First-principles data

revTPSS gives tetragonal AgZrNO in P4/mmm (P = 10 GPa) a D(E) averaged from about 0.2 eV below to about 0.2 eV above E_F of 0.220 states/eV per atom and an average band velocity magnitude at E_F of 6.577 10⁵ m/s.